First-principles data

ordered AlTe0.5Se0.25S0.25 [P3] by PBE+D3(BJ) => formation energy -0.48 eV/atom